First-principles data

compound & symmetry & method & ρ_calc [g/cm^3] & energy of cohesion [eV/atom] & density of states at the Fermi level [per eV per atom] \\
\hline
Cu₃Si₂ & R3̄c, No. 167 & r2SCAN & 6.02 & 4.02 & 0.249 \\